{"compound": "YSc₃O₈", "space_group": "Cm", "system": "-1.6% equibiaxial strain in (010)", "method": "r2SCAN", "E(ε) − E(0) [meV/atom]": 4.626, "average of the two in-plane principal stresses (tension taken as positive) [GPa]": -4.090}
{"compound": "KAsS₂", "space_group": "P-3m1", "method": "AM05", "computed minimum vertical band gap [eV]": 1.707}
{"compound": "TiRu4Al3", "space_group": "I4/mmm", "method": "HSEsol", "bulk modulus K [GPa]": 242}
{"compound": "NbNi3", "space_group": "Pm-3n", "method": "LAK", "density of electronic states g(E) within roughly 0.2 eV on either side of the Fermi level [states/eV per atom]": 0.907}
{"compound": "YInW₂O₈", "space_group": "P-3m1", "method": "PBEsol", "elastic tensor component C13 [GPa]": 18.53, "elastic tensor component C33 [GPa]": 36.36, "elastic tensor component C44 [GPa]": 8.37, "ν (Hill average)": 0.335, "polycrystalline P-wave velocity [km s⁻¹]": 3.123, "S-wave velocity of the polycrystalline material [km s⁻¹]": 1.557}
{"compound": "NaSbSSe", "space_group": "R3m", "method": "PBEsol", "computed minimum vertical band gap [eV]": 1.052}
{"compound": "SnSiGe2", "space_group": "P-4m2", "system": "-0.75% biaxial strain in the (001) plane", "method": "GFN1-xTB (tight binding)", "volume per atom [Å³/atom]": 25.1}
{"compound": "calcium selenate (CaSeO₄)", "space_group": "I-4", "method": "rSCAN", "volume per atom [Å³/atom]": 26.1}